{"compound": "Cu₄MgTh", "space_group": "F-43m", "method": "DFT (r2SCAN)", "volume [A^3/atom]": 16.1}